compound & space group & system & method & root-mean-square displacement of the atoms from their lattice sites [Å] & largest principal strain against the perfect crystal at equal volume (in any cell, uncertain by up to 2 points) [%] \\
\hline
cubic iridium & Fm$\bar{3}$m & randomly distributed Ru_Ir substitutional defects, 12.0 defects per 100 lattice sites & GGA-PBEsol & 0.02 & 0.1 \\